DFT results

Within BLYP, FeAuNi (I4mm) (remark: doubtful: it includes the strain energy of another functional's geometry) is found to have a ΔHf of 0.18 eV atom⁻¹.
Within HSE06 hybrid DFT, YRhZn (Cmcm) (remark: doubtful: it includes the strain energy of another functional's geometry) is found to have a ΔHf of -0.83 eV atom⁻¹.
K2AlH5 (P4/mmm, no. 123) was studied in SCAN, where its ΔHf equals -0.33 eV atom⁻¹.
Within PBEsol+D3(BJ), K2CdTe2 (Ibam, no. 72) (remark: doubtful: it includes the strain energy of another functional's geometry) is found to have a ΔHf of -0.78 eV atom⁻¹.